reaction Mo((CH3)3CN)2(N(CH3)2)2* → Mo((CH3)3CN)2(CH3NCH2)(N(CH3)2)* + H* on Si-terminated tetragonal MoSi2(112) precovered with 3.6 I per nm², A = 1.65 nm² by harmonic transition-state theory on rev-vdW-DF2 (remark: this method missed its lab check on clean surfaces' barriers; any barrier to entering the layer is left out; may be too fast, as any rise to the separated fragments isn't counted) → log10 of the reactive sticking coefficient at 300 °C, neglecting site blocking by the layer -2.3